First-principles data

r²SCAN run on hexagonal Ta4AlB10 [#191] finished: imaginary part of the interband dielectric function at 3 eV = 13, imaginary part of the interband dielectric function at 5 eV = 9.0
r²SCAN run on orthorhombic BaIrB [#64] finished: imaginary part of the interband dielectric function at 3 eV = 8.6, imaginary part of the interband dielectric function at 5 eV = 5.6
r²SCAN run on orthorhombic SrZnAs2 [#62] finished: imaginary part of the interband dielectric function at 0.5 eV = 8.2, imaginary part of the interband dielectric function at 0.75 eV = 7.5, imaginary part of the interband dielectric function at 1 eV = 7.2, imaginary part of the interband dielectric function at 1.25 eV = 7.0, imaginary part of the interband dielectric function at 1.5 eV = 6.2, imaginary part of the interband dielectric function at 2 eV = 5.1
r²SCAN run on tetragonal ThPt3Si [#107] finished: imaginary part of the interband dielectric function at 3 eV = 16, imaginary part of the interband dielectric function at 5 eV = 9.3
r2SCAN+rVV10 run on hexagonal CaIn2Sb2 [#194] finished: imaginary part of the interband dielectric function at 0.5 eV = 0.01, imaginary part of the interband dielectric function at 0.75 eV = 0.23, imaginary part of the interband dielectric function at 1 eV = 0.78, imaginary part of the interband dielectric function at 1.25 eV = 1.7, imaginary part of the interband dielectric function at 1.5 eV = 2.5, imaginary part of the interband dielectric function at 2 eV = 9.7
r²SCAN run on tetragonal RuCuAl2 [#123] finished: imaginary part of the interband dielectric function at 3 eV = 7.6, imaginary part of the interband dielectric function at 5 eV = 6.8
r²SCAN run on orthorhombic CaSc5Ag6 [#71] finished: imaginary part of the interband dielectric function at 3 eV = 7.0, imaginary part of the interband dielectric function at 5 eV = 6.0
r²SCAN run on orthorhombic Sr3Zn3Ge2 [#63] finished: imaginary part of the interband dielectric function at 0.5 eV = 24, imaginary part of the interband dielectric function at 0.75 eV = 23, imaginary part of the interband dielectric function at 1 eV = 17, imaginary part of the interband dielectric function at 1.25 eV = 20, imaginary part of the interband dielectric function at 1.5 eV = 16, imaginary part of the interband dielectric function at 2 eV = 17
r²SCAN run on rhombohedral Y8AsP3S4 [#166] finished: imaginary part of the interband dielectric function at 3 eV = 5.2, imaginary part of the interband dielectric function at 5 eV = 7.2
r2SCAN+rVV10 run on orthorhombic Ca2ZnSb2 [#72] finished: imaginary part of the interband dielectric function at 3 eV = 15, imaginary part of the interband dielectric function at 5 eV = 8.1
r²SCAN run on orthorhombic Ba2Pd2Al [#43] finished: imaginary part of the interband dielectric function at 0.5 eV = 43, imaginary part of the interband dielectric function at 0.75 eV = 41, imaginary part of the interband dielectric function at 1 eV = 34, imaginary part of the interband dielectric function at 1.25 eV = 23, imaginary part of the interband dielectric function at 1.5 eV = 21, imaginary part of the interband dielectric function at 2 eV = 11
r²SCAN run on tetragonal SrPtSn3 [#107] finished: imaginary part of the interband dielectric function at 0.5 eV = 44, imaginary part of the interband dielectric function at 0.75 eV = 41, imaginary part of the interband dielectric function at 1 eV = 38, imaginary part of the interband dielectric function at 1.25 eV = 22, imaginary part of the interband dielectric function at 1.5 eV = 20, imaginary part of the interband dielectric function at 2 eV = 23
r²SCAN run on full-Heusler ScCo2Ge finished: imaginary part of the interband dielectric function at 0.5 eV = 15, imaginary part of the interband dielectric function at 0.75 eV = 13, imaginary part of the interband dielectric function at 1 eV = 18, imaginary part of the interband dielectric function at 1.25 eV = 16, imaginary part of the interband dielectric function at 1.5 eV = 16, imaginary part of the interband dielectric function at 2 eV = 19
r²SCAN run on tetragonal AuSc5Se4 [#87] finished: imaginary part of the interband dielectric function at 3 eV = 3.2, imaginary part of the interband dielectric function at 5 eV = 7.9
r²SCAN run on tetragonal Y5RhS4 [#139] finished: imaginary part of the interband dielectric function at 3 eV = 4.8, imaginary part of the interband dielectric function at 5 eV = 4.7
r²SCAN run on AuZn5 [Cm] finished: imaginary part of the interband dielectric function at 0.5 eV = 66, imaginary part of the interband dielectric function at 0.75 eV = 48, imaginary part of the interband dielectric function at 1 eV = 31, imaginary part of the interband dielectric function at 1.25 eV = 30, imaginary part of the interband dielectric function at 1.5 eV = 35, imaginary part of the interband dielectric function at 2 eV = 36
r²SCAN run on orthorhombic MgAlB4 [#71] finished: imaginary part of the interband dielectric function at 3 eV = 4.4, imaginary part of the interband dielectric function at 5 eV = 7.1
r²SCAN run on monoclinic Y6GaS5 [#12] finished: imaginary part of the interband dielectric function at 0.5 eV = 26, imaginary part of the interband dielectric function at 0.75 eV = 10, imaginary part of the interband dielectric function at 1 eV = 5.5, imaginary part of the interband dielectric function at 1.25 eV = 6.4, imaginary part of the interband dielectric function at 1.5 eV = 9.4, imaginary part of the interband dielectric function at 2 eV = 7.6
r²SCAN run on CaPt5As [R-3] finished: imaginary part of the interband dielectric function at 3 eV = 15, imaginary part of the interband dielectric function at 5 eV = 6.9
r²SCAN run on orthorhombic Mg2AgGa3 [#25] finished: imaginary part of the interband dielectric function at 0.5 eV = 59, imaginary part of the interband dielectric function at 0.75 eV = 41, imaginary part of the interband dielectric function at 1 eV = 33, imaginary part of the interband dielectric function at 1.25 eV = 29, imaginary part of the interband dielectric function at 1.5 eV = 31, imaginary part of the interband dielectric function at 2 eV = 33
r²SCAN run on orthorhombic Y2Ni3Al9 [#63] finished: imaginary part of the interband dielectric function at 0.5 eV = 30, imaginary part of the interband dielectric function at 0.75 eV = 27, imaginary part of the interband dielectric function at 1 eV = 29, imaginary part of the interband dielectric function at 1.25 eV = 29, imaginary part of the interband dielectric function at 1.5 eV = 31, imaginary part of the interband dielectric function at 2 eV = 31
r2SCAN+rVV10 run on tetragonal BaSc2Bi2S [#123] finished: imaginary part of the interband dielectric function at 0.5 eV = 44, imaginary part of the interband dielectric function at 0.75 eV = 14, imaginary part of the interband dielectric function at 1 eV = 10, imaginary part of the interband dielectric function at 1.25 eV = 9.2, imaginary part of the interband dielectric function at 1.5 eV = 7.8, imaginary part of the interband dielectric function at 2 eV = 11
r²SCAN run on La2Pt4Sb3As [P-4m2] finished: imaginary part of the interband dielectric function at 0.5 eV = 57, imaginary part of the interband dielectric function at 0.75 eV = 45, imaginary part of the interband dielectric function at 1 eV = 30, imaginary part of the interband dielectric function at 1.25 eV = 19, imaginary part of the interband dielectric function at 1.5 eV = 15, imaginary part of the interband dielectric function at 2 eV = 17
r²SCAN run on Ba2Ag4ZnIn3 [P-4m2] finished: imaginary part of the interband dielectric function at 3 eV = 4.8, imaginary part of the interband dielectric function at 5 eV = 4.8
r2SCAN+rVV10 run on rhombohedral Y8Bi3Te4Se [#166] finished: imaginary part of the interband dielectric function at 0.5 eV = 39, imaginary part of the interband dielectric function at 0.75 eV = 17, imaginary part of the interband dielectric function at 1 eV = 7.1, imaginary part of the interband dielectric function at 1.25 eV = 4.9, imaginary part of the interband dielectric function at 1.5 eV = 4.7, imaginary part of the interband dielectric function at 2 eV = 5.8
r²SCAN run on SrIrAs2 [R-3m] finished: imaginary part of the interband dielectric function at 3 eV = 10, imaginary part of the interband dielectric function at 5 eV = 9.8
r²SCAN run on CaRh4In8 [I4/mmm] finished: imaginary part of the interband dielectric function at 3 eV = 12, imaginary part of the interband dielectric function at 5 eV = 10
r²SCAN run on ZrRhIn [Pnma] finished: imaginary part of the interband dielectric function at 0.5 eV = 55, imaginary part of the interband dielectric function at 0.75 eV = 45, imaginary part of the interband dielectric function at 1 eV = 39, imaginary part of the interband dielectric function at 1.25 eV = 27, imaginary part of the interband dielectric function at 1.5 eV = 28, imaginary part of the interband dielectric function at 2 eV = 22
r²SCAN run on tetragonal La2RhGa10 [#139] finished: imaginary part of the interband dielectric function at 0.5 eV = 99, imaginary part of the interband dielectric function at 0.75 eV = 63, imaginary part of the interband dielectric function at 1 eV = 34, imaginary part of the interband dielectric function at 1.25 eV = 30, imaginary part of the interband dielectric function at 1.5 eV = 31, imaginary part of the interband dielectric function at 2 eV = 29
r2SCAN+rVV10 run on triclinic Au3Sb2Te2 [#2] finished: imaginary part of the interband dielectric function at 0.5 eV = 38, imaginary part of the interband dielectric function at 0.75 eV = 39, imaginary part of the interband dielectric function at 1 eV = 36, imaginary part of the interband dielectric function at 1.25 eV = 27, imaginary part of the interband dielectric function at 1.5 eV = 24, imaginary part of the interband dielectric function at 2 eV = 17
r²SCAN run on monoclinic Ca3Au3Al8 [#12] finished: imaginary part of the interband dielectric function at 0.5 eV = 54, imaginary part of the interband dielectric function at 0.75 eV = 37, imaginary part of the interband dielectric function at 1 eV = 35, imaginary part of the interband dielectric function at 1.25 eV = 31, imaginary part of the interband dielectric function at 1.5 eV = 30, imaginary part of the interband dielectric function at 2 eV = 25
r²SCAN run on La2GaSi3 [Pmm2] finished: imaginary part of the interband dielectric function at 3 eV = 12, imaginary part of the interband dielectric function at 5 eV = 7.6